Simulation summary

Compound & Case & Functional & H-C bond distance at the defect site [angstrom] & Al-H bond distance at the defect site [angstrom] \\
\hline
β-SiC & H–Al defect pair (H_i–Al_Si), 3C polytype, charge state 0, point group Cs & HSE06 at r2SCAN's lattice & 1.106 & 1.697 \\